Calculated properties

Ti2TaSb (space group P42/mmc, tetragonal), substitutional niobium on the tantalum site, 1 in 8 by HSE06 hybrid DFT → density of states within about 0.4 eV of the Fermi energy 1.025 states/eV per atom
LaCoPoO6(11-20) (space group P312, trigonal), 5.2 Å film by optPBE-vdW → CBM depth below vacuum 5.75 eV
CaGaBSnO6 (space group R3, rhombohedral) by GW (G₀W₀@r2SCAN) → calculated band-gap energy 5.18 eV
ScPt2Si2 (space group P4/nmm, tetragonal), substitutional tin on the silicon site (4-fold site), 1 in 16 by N12 (remark: doubtful: it includes the strain energy of another functional's geometry) → substitution energy 1.14 eV
BaSrPbGe (space group C2, monoclinic) by TM → density of states within about 0.4 eV of the Fermi energy 0.466 states/eV per atom
Sc2FePt(1 1 0) (space group P4/mmm, tetragonal), 11.2 Å film by r2SCAN+rVV10 → work function 3.74 eV
Co2PtNi3 (space group C2/m, monoclinic), neutral cobalt vacancy (next to 6 Co and 6 Ni), 36-atom cell, from the pure elements by r2SCAN meta-GGA (remark: doubtful: it includes the strain energy of another functional's geometry) → energy of formation 1.43 eV
ordered CaMg1.5Zn0.5 (space group R-3m, rhombohedral) by r2SCAN meta-GGA → density of states within about 0.4 eV of the Fermi energy 0.603 states/eV per atom